TiNb3B4 (space group Pmm2)
functional: r²SCAN
energy of formation: -0.87 eV/atom

MnF2 (space group #137)
functional: r2SCAN+U
energy of formation: -2.93 eV/atom
experiment: MnF2 (P42/mnm): formation enthalpy = -189 kcal/mol (single crystal, 298 K)

ZrAgIn (space group P63/mmc)
functional: r²SCAN
energy of formation: -0.24 eV/atom

Y3MgNi2 (space group #123)
functional: r²SCAN
energy of formation: -0.24 eV/atom

Ta2Ni3Ge (space group #194)
functional: r²SCAN
energy of formation: -0.36 eV/atom

SnS (space group I4/m)
functional: r2SCAN+rVV10
energy of formation: -0.41 eV/atom
experiment: SnS (Pnma): formation enthalpy = -100 kJ/mol (298 K)

ThNiPH (space group #129)
functional: r²SCAN
energy of formation: -1.02 eV/atom

Mn3C2 (space group #167)
functional: r²SCAN
energy of formation: -0.01 eV/atom